crystal & symmetry & case & functional & remark & result \\
\hline
antipolar orthorhombic (Pbca) Hf0.75Zr0.25O2 with Si on 6.25% of the cation sites & - & stress-free, one quasi-random Hf23Zr7Si2O64 cell & r²SCAN+rVV10 & not checked against measurements & minimum pseudocubic lattice parameter 4.985 Å; middle pseudocubic lattice parameter 5.052 Å; long-axis lattice parameter of the pseudocubic cell 5.188 Å \\
H_i near the interfaces of the ZrO2/SiO2/Si(001) stack & - & depth 1.4 Å into a-ZrO2 from the second SiO2–ZrO2 interface (interface 3), q = +1: 1 O neighbours, q = -1: 2 Zr neighbours & DFT-HSE06 & one site in one model & net spin polarization N↑ − N↓ in charge state -1 0.00 Bohr magnetons; H–Zr bond length, the shortest bond of the H atom, in charge state -1 1.973 Å; IAO atomic charge of H for the defect in charge state -1 -0.30 e \\
one V atom on free-standing monolayer GaSe with one Se vacancy in the upper face & - & - & RPBE on r²SCAN+rVV10 geometries & not checked against measurements; assumes that the spin changes freely; leaving the opening costs more & barrier to cross the sheet from its most stable binding site 2.55 eV \\
bare Mo(110) & - & band of the symmetric N-H stretch of NH2 bonded to two Mo (one mode per cell) at the reacting site after the step NH3 → NH2* + H* (NH3 dissociates at a bond to H), 1.1 nm² cell & r²SCAN+rVV10 & not checked against measurements; the product may have lower forms & IIR per cell (E ⊥ surface) 1.7 km/mol \\
Ru(acac)2(CO)2* → Ru(acac)(CO)2* + acac* step on Ru(0001) with 5.7 NH per 100 Å² preadsorbed & - & 1.59 nm² cell, acac: acetylacetonate & harmonic transition-state theory on optB88-vdW//rev-vdW-DF2 & the same calculation in rev-vdW-DF2 missed its lab check on clean surfaces' barriers; DFT didn't follow the whole path; may be too fast, as any rise to the separated fragments isn't counted & log10 kf(200 °C) in s⁻¹ 5.2; log10 kf(300 °C) in s⁻¹ 6.8; log10 kf(400 °C) in s⁻¹ 7.9 \\
Y,V-codoped polar orthorhombic HfO2 (Pca2₁) with 6.25% Y and 6.25% V on the cation sites & - & mechanically free, single Hf28Y2V2O64 SQS, monodomain, long axis as 1, polarization as 3, sign of P taken from the fluorite reference & DFT-r2SCAN & not checked against measurements; functionals disagree widely & piezoelectric modulus d33 -2.1 pm/V; d33,f of a substrate-clamped film along the c axis -5.37 pm/V \\
t-HfO2:Be (P42/nmc) with 3.12% Be on the cation sublattice and 1.56% charge-compensating V_O on the O sublattice & - & lattice-matched to the polar phase's (001) plane under 0% biaxial strain, own minimum-energy orientation, cation disorder from a single Hf31BeO63 SQS & r²SCAN+rVV10 & the tetragonal cell is distorted, and is tetragonal only on average & Bader charge of Be (average) 1.76 e \\
GeO2 on Ge(110) & - & O atom (bonded to 2 Ge at 1.74 to 1.77 Å with an angle of 132°; 3.3 Å from the defect's centre; 0.6 Å into the amorphous GeO2 from the interface) at a Ge dangling bond (backed by three Ge) (charge 0; spin moment 1 μB; 0.9 Å into the Ge from the interface) in a stack & PBEsol ΔSCF on HSE06 geometries & atoms' shifts narrowly missed their lab check; one small model of the interface; the mean of any spin-split line & oxygen 1s binding energy minus its average over the interior of the amorphous GeO2 lacking the defect -1.05 eV \\
the reaction TiCpCl2* → TiCl2* + (Cp)* on Si-terminated TiSi(210) (axes b < c < a) & - & - & harmonic transition-state theory on r²SCAN+rVV10//rev-vdW-DF2 & the same calculation in rev-vdW-DF2 missed its lab check on barriers; DFT didn't follow the whole path & log10 kf(200 °C) in s⁻¹ 0.5; log10 kf(300 °C) in s⁻¹ 2.8; log10 kf(400 °C) in s⁻¹ 4.4; log10 of the reverse rate constant in s⁻¹ at 300 °C, per site at unit coverages 8.9 \\
orthorhombic IrSi (iridium silicide) & Pnma & I diffusing interstitially, parallel to [001], the direction of highest diffusivity, in I2 gas at 1 bar, treated as a dilute solid solution with no compound phases, at equilibrium I replaces one Si and pushes it off its site & r²SCAN + harmonic transition-state theory & not checked against measurements; the lowest interstitial has a host atom off its site, which may take a high barrier to reach; the small cell strains the interstitial, raising its energy; the small cell strains the saddle, raising its energy; one saddle of the network is mostly a move of host atoms, with an assumed prefactor; a lower path may have been missed; reaching this path from the most stable site may cost more & log10 P (permeability in atoms/m/s, T = 100 °C) -103.0; log10 P (permeability in atoms/m/s, T = 400 °C) -49.5; log10 P (permeability in atoms/m/s, T = 800 °C) -24.6 \\
CF2 adsorbed on GaAs(100)-(2×2), ending in As dimers with one H each & - & coverage 0.78 per nm², reacted: its C on 2 As, inserted into a surface bond, and in the surface 1 As-As bond opened & rev-vdW-DF2//r²SCAN+rVV10 & not checked against measurements; other products may be lower & reactive adsorption energy E_ads vs. gas-phase adsorbate (more negative = stronger binding) -1.82 eV \\
pristine TiN (100) facet & - & C atom (bonded to 3 H and N; one of 8 alike) of intact adsorbed Sn(NMe2)4, adsorption density 0.86 nm⁻² & PBEsol ΔSCF on r²SCAN+rVV10 geometries & its lab check passed, but had no case like this; at best metastable, as a reacted form is lower; the hole is probably overscreened in this small cell & C 1s BE (vs. EF, one-point calibration to experiment) 286.52 eV \\
clean C54-TiSi2(001) & - & C atom (bonded to 3 H and Zn, and to Ti of the surface; one of 2 alike) of intact adsorbed ZnMe2, adsorption density 0.64 nm⁻² & r²SCAN on r²SCAN+rVV10 geometries & the thin slab distorts; the surface is metastable, as it has a lower form & C Bader charge (ground state) -0.44 e; Bader charge on C in the core-hole state, including the charge of the hole -1.21 e; adsorbate Bader electron gain in the core-hole state (overstates charge transfer) 0.49 \\
clean Ti(0001) & - & surface Ti atom (bonded to H and 9 Ti; level with the adsorbate-free surface's top heavy atom; one of 2 alike) beside reacted MeOH (split into CH3O (on Ti) and H (on Ti)), adsorption density 0.84 nm⁻² & PBEsol ΔSCF on r²SCAN+rVV10 geometries & its lab check passed, but had no case like this; other products may be lower & Ti 2p3/2 BE (vs. EF, one-point calibration to experiment) 453.69 eV; ΔBE(Ti 2p3/2) vs. the substrate peak -0.05 eV \\
clean surface of amorphous Al2O3 & - & ligand transfer O* + TiF4 → O-TiF3* + F*, which hands F to a top Al atom (originally bonded to 3 O), cell area 1.11 nm² & HSE06-D3(BJ)//r²SCAN+rVV10 & not checked against measurements; includes a rearrangement of the surface; one patch of a glass that a learned potential made & energy change from the separated reactants to the product -2.71 eV \\
amorphous In-Ga-Zn oxide (In:Ga:Zn = 1:3:6) & - & O atom (bonded to 1 In, 1 Ga and 2 Zn; 3.11 Å from the defect) at an O vacancy (charge 0; the missing O was bonded to 3 In and 1 Zn; nearest metals In at 2.0 Å, Zn at 2.4 Å, In at 2.5 Å, In at 2.5 Å and In at 3.0 Å) & LAK on r²SCAN geometries & such values missed their lab check; a learned potential made the glass; it may ionize in a larger cell & ¹⁷O quadrupolar coupling constant C_Q -1.95 MHz \\
amorphous indium gallium zinc oxide with an atomic ratio of In:Ga:Zn = 2:1:3 & - & Ga atom (bonded to 5 O; 2.51 Å from the defect) at interstitial H (charge +1; as a hydroxyl; nearest metals Ga at 2.5 Å, In at 2.5 Å, Ga at 2.8 Å, Zn at 2.9 Å and In at 2.9 Å) & LAK on r²SCAN geometries & such values missed their lab check; a learned potential made the glass & quadrupole interaction constant C_Q of the ⁷¹Ga nucleus -7.9 MHz \\
rutile SnO2 & - & Nb(Sn)-Zn(Sn) associate, charge +1, spin 1, about C1 symmetry, nucleus: Sn with 6 O at 2.02 to 2.21 Å, 3.69 Å from the atom with the most spin & DFT-HSE06 & - & atomic spin population (Voronoi partitioning) -0.007 electrons; atomic s spin population ρs (PAW sphere) -0.003 electrons; p-projected spin magnetization within the atom's PAW sphere -0.006 electrons; d-orbital spin population in the atom's PAW sphere -0.003 electrons; Nf↑ − Nf↓ in the atom's PAW sphere 0.001 electrons \\
amorphous In-Ga-O with In:Ga = 3:1 & - & O atom (of a hydroxyl; neighbours In at 2.24 Å (which has 6 O), In at 2.28 Å (5 O), In at 2.33 Å (6 O); H at 1.004 Å; 1.0 Å from the defect) at interstitial H (charge +1; as a hydroxyl; nearest metals In at 2.6 Å, In at 2.6 Å, In at 2.6 Å, In at 2.8 Å and In at 3.2 Å) & LAK ΔSCF on r²SCAN geometries & a learned potential made the glass; includes a lasting rearrangement of the glass; without the cell's charged background, about 0.2 eV higher per unit of positive charge & core-electron binding energy shift ΔCEBE of O 1s from the O mean in the defect-free film 1.07 eV \\
cubic KTaO3 (potassium tantalum oxide) & Pm-3m & cubic perovskite, (110)[1-10] shear, remaining stress components relaxed & DFT-r2SCAN & past the first instability in r2SCAN & relative change in shear-plane spacing at 1.4% shear strain 0.0 %; relative change in shear-plane spacing at 3.5% shear strain 0.2 %; relative change in shear-plane spacing at 7% shear strain 0.7 %; relative change in shear-plane spacing at 10.5% shear strain 1.6 %; relative change in shear-plane spacing at 14% shear strain 2.8 %; relative change in shear-plane spacing at 17.5% shear strain 4.3 % \\
H–Si(100)(2×1) with one Si–H bond per dimer atom & - & surface Si atom (bonded to H and 2 Si; level with the adsorbate-free surface's top heavy atom) beside intact adsorbed OH, adsorption density 0.85 nm⁻² & PBEsol ΔSCF on r²SCAN+rVV10 geometries & its lab check passed, but had no case like this; a bond of the surface opens & EB(Si 2p3/2) (adsorbate-free surface E_vac = 0, calibrated to one experimental line) 104.03 eV; ΔBE(Si 2p3/2) vs. the substrate peak 0.04 eV \\
baddeleyite (ZrO2) & - & Ga(Zr)-Ge(Zr) associate, charge -3, atom: Ge with 3 O at 1.94 to 2.02 Å, part of the defect & HSE06 ΔSCF on r²SCAN geometries & such values missed their lab check & Ge 2p binding energy minus that of germanium substituting for zirconium in charge state 0 -2.33 eV \\
SiH3(NiPr2) adsorbed on Si0.5Ge0.5(100) terminated by OH at every dimer Si and H at every dimer Ge, on alternating sides of the row & - & intact molecule, surface coverage 0.82 nm^-2 & ωB97M-V//r²SCAN+rVV10 & not checked against measurements; one random arrangement of the alloy & adsorption energy (negative if bound) -0.79 eV \\
monoclinic HfO2 & P2_1/c & H(i)-O(i) associate, net spin moment: 1 μB for charge -2, 0 μB for charge -3, metastable defect configuration for charge -3 & DD-r²SCAN & one charge is never the lowest (negative U); the pair isn't bound at some charges; one vibration describes it poorly; from an extrapolated curve; such values missed their lab check & Huang–Rhys factor for lattice relaxation after the charge-state change -2 → -3, evaluated in charge state -3 100 \\
polar Pca2_1 Hf0.5Zr0.5O2(001) slab between the Ta faces of two TaN(111) electrodes shorted together & - & 8 cation planes thick, ordered alloy, rock-salt TaN strained to fit the film, abrupt single-domain model, polarization counted from cubic fluorite, with 1/2 O removed and 1/2 F added for each outermost cation at its top interface, polarized toward the top interface & r²SCAN+rVV10 & not checked against measurements & mean out-of-plane polar cation–anion displacement δz in the bulk crystal 0.29 Å \\
wurtzite AlN & - & Sc(Al)-Ti(Al) associate, charge 0, spin 1/2, about Cs symmetry, nucleus: Al with 4 N at 1.88 to 1.91 Å, 3.02 Å from the atom with the most spin & r²SCAN on HSE06 geometries & the sign means little, as η is near 1 & ²⁷Al quadrupolar coupling constant -2.08 MHz \\
CH* on Al-terminated NiAl(100) & - & - & rev-vdW-DF2 & this method missed its lab check & formation energy with CH4(g) and H2(g) as reference states 0.64 eV \\
pseudomorphic Al0.25Ga0.75N on GaN(0001) & - & N atom (bonded to 3 Ga at 1.91 to 1.97 Å and 1 Al at 1.93 Å; 2.3 Å from the defect's centre; 1.6 Å into the Al0.25Ga0.75N from the interface at the N face (000-1) of GaN) at interstitial H (charge -1; 0.3 Å into the Al0.25Ga0.75N from the interface at the N face (000-1) of GaN) in a stack & r²SCAN ΔSCF on HSE06 geometries & atoms' shifts narrowly missed their lab check; one small model of the interface; the alloy is an ordered stand-in; includes this model's interface dipole & ΔBE(N 1s) vs. the interior average of defect-free GaN -0.85 eV \\
the reaction Co(tmeda)Cl2* → Co(CH3N(CH2)CH2CH2N(CH3)CH3)Cl2* + H* on Co/Si-terminated CoSi(100) precovered with 14.1 Si per nm² & - & 1.56 nm² cell, tmeda: tetramethylethylenediamine & rev-vdW-DF2 & this method missed its lab check on clean surfaces' barriers; the surface itself rearranges & apparent activation energy relative to the gas-phase reactant -0.58 eV \\
ordered Hf0.5Zr0.5O2 & Pc & Ti(Hf)-Y(Hf) associate, polar orthorhombic phase, Hf and Zr in alternate (001) planes, charge 0, spin 1/2, about C1 symmetry, nucleus: Hf with 7 O at 2.09 to 2.21 Å, 2.13 Å from the atom with the most spin & PBEsol on HSE06 geometries & hardly checked against measurements for such a metal; a lower, rearranged state exists; the isotropic part lacks core polarization & A_iso(¹⁷⁷Hf) -14.3 MHz; dipolar ¹⁷⁷Hf hyperfine coupling constant T (A∥ = a_iso + 2T) -0.34 MHz \\
the reaction Rh(C2H4)2(acac)* → Rh(C2H4)(acac)* + C2H4* on Rh(111) precovered with 23.5 B per nm² & - & 1.57 nm² cell, acac: acetylacetonate & rev-vdW-DF2 & this method missed its lab check on clean surfaces' barriers; the layer has a lower arrangement that the search missed; the surface itself rearranges; the search may have missed a lower arrangement of the layer & apparent activation energy relative to the gas-phase reactant -1.74 eV \\
Ru substituting for Ti at the coincidence interface of C54 TiSi2(001) with bcc Ta(110) & - & 1 solute atom per 1.18 nm², 6:15 surface cell match, 10.7° rotation, Ta strained by 1.6% and 0.2%, a < b < c setting & DFT-r2SCAN & not checked against measurements; an idealized interface, with no sites tried inside the Ta; the conductor would break within itself first & bulk-to-free-surface segregation energy of a substitutional solute, bulk TiSi2 to TiSi2 fracture surface (negative ⇒ segregation favoured) -1.01 eV \\